## WSb2F (P1)
r2SCAN+rVV10 results
volume: 22.5 Å³ per atom

## Ni2SiV9 (P-3c1)
r²SCAN results
volume: 12.5 Å³ per atom

## BY4 (Pmma)
r²SCAN results
volume: 27.4 Å³ per atom

## Al2CuO6Sb (P-1)
r2SCAN+rVV10 results
volume: 10.1 Å³ per atom